DFT results

formula  space group  system  functional  remark  result
cyclo[C(CHCH)CHCHCHCH]* + * → cyclo[C(CHC)CHCHCHCH]* + H* on RuAl(110) (Al/Ru-terminated)  -  -  harmonic transition-state theory on optB88-vdW//rev-vdW-DF2  the same calculation in rev-vdW-DF2 missed its lab check on barriers  lg(k_fwd/s⁻¹) at 200 °C 7.1; lg(k_fwd/s⁻¹) at 300 °C 8.2; lg(k_fwd/s⁻¹) at 400 °C 9.0; log10 of the backward rate constant in site⁻¹ s⁻¹ at 300 °C and unit coverages 6.7
the reaction H2* → 2 H* on Si-terminated IrSi(011) (axes b < a < c) precovered with 7.6 Si per nm²  -  1.57 nm² cell  r2SCAN+rVV10//rev-vdW-DF2  the same calculation in rev-vdW-DF2 missed its lab check on clean surfaces' barriers  activation energy from the adsorbed reactant 0.25 eV; transition-state energy relative to the separately adsorbed products 1.48 eV; ETS − E(gas-phase reactant) 0.17 eV
clean Mo(110)  -  band of the antisymmetric C-H stretch of CH3 bonded to Si (2 modes per cell) at the reacting site before the step Cl* + SiMe3* → SiMe3Cl (earlier: SiMe3Cl dissociates at its bond to Cl), 1.1 nm² cell  r2SCAN+rVV10  such values missed their lab check in r2SCAN+rVV10  harmonic vibrational frequency of the band's lowest mode 3083 cm⁻¹; highest harmonic frequency in the band 3109 cm⁻¹
HfZrO4  Pc  N interstitial, net spin 1 μB at charge 0 and 0 μB at charge -1  HISS  other motions may carry the capture; one vibration describes it poorly; such barriers missed their lab check, and real ones can be far lower  Marcus electron-capture barrier, q = 0 0.23 eV
zinc-blende GaAs  F-43m  P on Ga's site, charge +2, Td symmetry, local vibrational mode: the only one, 3-fold degenerate  r²SCAN  -  harmonic wavenumber 337 cm⁻¹; ω_harm (64-site cell, 1 k-point) 340 cm⁻¹
Si3H8 adsorbed on Cl-precovered (8.7 nm⁻²) Si-terminated NiSi2(111)  -  1.15 nm² cell  RPBE//rev-vdW-DF2  the same calculation in rev-vdW-DF2 missed its lab check on clean surfaces; the surface itself rearranges  adsorption energy ΔE_ads (exothermic negative) 0.22 eV; shift in adsorption energy vs. the clean surface (positive if weaker) -0.08 eV
the reaction Ir(MeCp)(chd)* → Ir(chd)* + (MeCp)* on Ir(211) precovered with 7.7 O per nm²  -  1.82 nm² cell, chd: 1,3-cyclohexadiene  rev-vdW-DF2  this method missed its lab check on clean surfaces' barriers  ETS − E(gas-phase reactant) -2.33 eV
trigonal W2C  P-31m  Ir dissolved, rich limits set by the pure elements or spontaneous vacancies, ignoring other compounds  r²SCAN  not checked against measurements  equilibrium activation energy for diffusion by the interstitial mechanism, relative to its most stable site (W-rich limit) 5.04 eV; equilibrium activation energy for diffusion by the interstitial mechanism, relative to its most stable site (C-rich limit) 5.08 eV
orthorhombic HfO2  Pca21  O vacancy complexed with substitutional Y on the Hf site, in its lowest form at each charge  r²SCAN  not checked against measurements  P_min (q = +1, EF at VBM), lowest principal value of the elastic dipole tensor Pij (P > 0 for expansion) 4.0 eV; intermediate principal double-force moment of the defect (elastic dipole, positive = expansive), charge +1, Fermi level at the top of the valence band 7.3 eV; maximum principal elastic dipole, charge +1, EF − E_VBM = 0 (positive for expansion) 10.7 eV
a-GaZnO (Ga:Zn = 2:1)  -  Zn atom (with a share of the trapped electrons; neighbours O at 1.93, 1.97 and 2.16 Å; nearest metal Ga at 2.37 Å; 4.59 Å from the defect) at an O vacancy holding one H (charge -1; as H on metal; the missing O was bonded to 2 Ga and 1 Zn; nearest metals Zn at 1.8 Å, Ga at 1.8 Å, Ga at 2.4 Å, Ga at 3.0 Å and Ga at 3.2 Å)  r²SCAN  such values missed their lab check; a learned potential made the glass; it may ionize in a larger cell; metals trap two of the electrons  nuclear quadrupole coupling constant C_Q of ⁶⁷Zn 13.5 MHz; asymmetry ηQ of the quadrupole coupling tensor 0.64
zinc-blende InP  F-43m  P vacancy complexed with substitutional Mg on the In site, charge +2, atom: In with 3 P at 2.49 to 2.50 Å, 3.1 Å from the defect  r²SCAN  -  In Bader charge q (ground state) 0.76 e; change in In Bader charge relative to the perfect crystal -0.06 e
cubic Ga7AlAs8  F-43m  substitutional Zr on the Ga site, an ordered alloy, on the 24g site with 4 As neighbours at a mean 2.46 Å  HSE06  spin-orbit coupling matters here, and is left out; less sure for a partly filled d or f shell; this method missed its lab check  (+1/0) charge transition level above the VBM 1.08 eV; (+1/0) charge transition level below the CBM 0.40 eV